Computed values

When Mg$_3$HfB$_4$ in P-6m2 is calculated with a learned potential, on slabs that it relaxed and DFT didn't, the mean surface energy of the equilibrium shape, from slabs that a learned potential relaxed and DFT didn't is 1.37 J/m², the share of the equilibrium shape on its main form of face, from slabs that a learned potential relaxed and DFT didn't is 45 %, the flatness of the equilibrium shape, from slabs that a learned potential relaxed and DFT didn't is 2.32, the elongation of the equilibrium shape, from slabs that a learned potential relaxed and DFT didn't is 1 and the sphericity of the equilibrium shape, from slabs that a learned potential relaxed and DFT didn't is 0.84. When Sc$_2$Rh$_5$B$_2$Te in P4/mbm is calculated with a learned potential, on slabs that it relaxed and DFT didn't, the mean surface energy of the equilibrium shape, from slabs that a learned potential relaxed and DFT didn't is 1.85 J/m², the share of the equilibrium shape on its main form of face, from slabs that a learned potential relaxed and DFT didn't is 27 %, the flatness of the equilibrium shape, from slabs that a learned potential relaxed and DFT didn't is 1.04, the elongation of the equilibrium shape, from slabs that a learned potential relaxed and DFT didn't is 1 and the sphericity of the equilibrium shape, from slabs that a learned potential relaxed and DFT didn't is 0.96. We ran a learned potential, on slabs that it relaxed and DFT didn't on Sc$_2$MnRh$_5$B$_2$ in P4/mbm and found that its mean surface energy of the equilibrium shape, from slabs that a learned potential relaxed and DFT didn't is 2.54 J/m², its share of the equilibrium shape on its main form of face, from slabs that a learned potential relaxed and DFT didn't is 30 %, its flatness of the equilibrium shape, from slabs that a learned potential relaxed and DFT didn't is 1, its elongation of the equilibrium shape, from slabs that a learned potential relaxed and DFT didn't is 1 and its sphericity of the equilibrium shape, from slabs that a learned potential relaxed and DFT didn't is 0.97.